[MS2] hexagonal Zr6CuBi2 [P-62m]: density of states within about 0.4 eV of the Fermi level = 0.820 states/eV per atom
[DFT-PBEsol] TaIr7 [Fm-3m], neutral Ta vacancy, 32-atom cell: density of states within about 0.4 eV of the Fermi level = 0.806 states/eV per atom
[HSE06+D3(BJ)] 4Hb-TaS2, point defect Br_S (site 1 of 2), 1-in-24 replacement: density of states within about 0.4 eV of the Fermi level = 0.428 states/eV per atom
[DFT-PBEsol] hexagonal TaWMo2Co12 [P-6m2], point defect Re_Mo, 1-in-6 replacement: density of states within about 0.4 eV of the Fermi level = 0.898 states/eV per atom, spin polarisation near the Fermi level = -1.97 %, net spin moment of the cell = 7.209 μB, largest spin moment on one atom = 0.269 μB